Q: What does PBEsol give for P at the Σ5 (001) twist grain boundary in fcc Ir (one solute atom per 0.74 nm²) (remark: the same calculation in r2SCAN missed its lab check)?
A: The segregation energy from a substitutional site in bulk Ir (negative if bound) (most stable site) is -1.50 eV.